Simulation summary

compound, symmetry, functional, formation energy [eV atom⁻¹]
CaTiGe2Se6, R3, r²SCAN, -0.94